Simulation summary

Formula & Symmetry & Theory & NN Sb–Se separation [Å] & Distance between nearest antimony atoms [Å] \\
\hline
orthorhombic Sb2 Se1 & Cmm2 & r2SCAN+rVV10 & 2.71 & 2.95 \\